First-principles data

compound  symmetry  theory  result
trigonal SrMgCuSb₂  P3m1, trigonal  LAK  ΔE_f -0.50 eV atom⁻¹
hexagonal TaTi₂C₃  P6̄m2, hexagonal  SevenNet-l3i5 (machine-learned potential)  volume 12.5 Å3/atom